DFT results

We ran MACE-MPA-0 (machine-learned potential) on PbIn2ZrO6 (space group R32) and found that its volume per atom is 14.0 Å3/atom. We ran DFT (PBEsol) on Sr2SnZrO6 (space group Pmm2) (remark: doubtful) and found that its direction-averaged hole mass mh (harmonic mean) is 1.348 m0.